{"formula": "Mg4HgS5", "sg": "R3m", "xc": "r2SCAN", "n-type DOS effective mass [mₑ]": 0.31, "effective density of states in the conduction band at 300 K [per cm³]": 4.3e+18, "E_CB2 − E_CB1 [eV]": 1.50, "hole effective mass [mₑ]": 1.1, "mh* (DOS) [mₑ]": 2.4, "effective valence band density of states (300 K) [per cm³]": 9.2e+19}
{"formula": "Sc2Si5W4", "sg": "Ibam", "xc": "r2SCAN", "smallest silicon–silicon separation d_min [Å]": 2.42, "dNN(W–Si) [Å]": 2.45, "smallest tungsten–tungsten separation d_min [Å]": 2.57, "dNN(Sc–Si) [Å]": 2.71}